Simulation summary

formula	system	theory	result
wurtzite GaN with Sc on 41.7% of the cation sites, with the dopants filling adjacent basal planes in turn	stress-free, Ga28Sc20N48 cell, uniform polarization reversal through the layered hexagonal structure	LDA	spontaneous polarization (half the charge switched along c) 119.9 μC/cm²
wurtzite GaN with 8.33% B on the cation sublattice	(0001) film, +2% biaxial strain, Ga44B4N48 SQS cell, homogeneous polarization switching via the h-BN-like structure	PBEsol	spontaneous polarization (half the charge switched along c) 130.7 μC/cm²
wurtzite Al0.67Sc0.33N with Ga on 25% of the cation sites	stress-free, one quasi-random Al20Sc16Ga12N48 cell, uniform polarization reversal through the layered hexagonal structure	r2SCAN	spontaneous polarization (half the charge switched along c) 114.3 μC/cm²
wz-GaN containing compensating V_cation (2.08% of cation sites) and V_N (2.08% of N sites)	stress-free conditions, Ga47N47 computational cell, concerted polarization reversal of the whole cell via the layered hexagonal geometry	r2SCAN	spontaneous polarization (half the charge switched along c) 128.2 μC/cm²
wurtzite Al0.75Sc0.25N with 16.7% Ga on the cation sublattice	(0001) film, +3% biaxial strain, Al28Sc12Ga8N48 SQS cell, homogeneous polarization switching via the h-BN-like structure	r²SCAN+rVV10	spontaneous polarization (half the charge switched along c) 100.9 μC/cm²; mean travel of the anions relative to the cations 0.947 Å; effective charge of an anion over its travel -3.11 e
wurtzite AlN with B on 16.7% of the cation sites	(0001) film at -3% biaxial strain, one quasi-random Al40B8N48 cell, uniform polarization reversal through the layered hexagonal structure	LDA	spontaneous polarization (half the charge switched along c) 159.8 μC/cm²
wurtzite Al0.67Sc0.33N with 8.33% B on the cation sublattice	(0001) film, -1% biaxial strain, Al28Sc16B4N48 SQS cell, homogeneous polarization switching via the h-BN-like structure	PBEsol	spontaneous polarization (half the charge switched along c) 103.1 μC/cm²
wurtzite Al0.67Sc0.33N with 16.7% B on the cation sublattice	(0001) film, 0% biaxial strain, Al24Sc16B8N48 SQS cell, homogeneous polarization switching via the h-BN-like structure	r2SCAN	spontaneous polarization (half the charge switched along c) 103.0 μC/cm²